DFT results

Al2O3 in C2/m, Zr hopping between interstitial positions, θ-phase, charge state +2 by r2SCAN => migration barrier along [0 0 1] 1.81 eV, two-dimensional migration barrier ΔEm in the (1 0 0) plane (upper limit) 2.41 eV, Em (3D, upper bound) 2.91 eV
GaP, B migration by the interstitial mechanism, zinc-blende, charge -1 by RPA+ on HSE06's orbitals => E_mig for diffusion in three dimensions 0.80 eV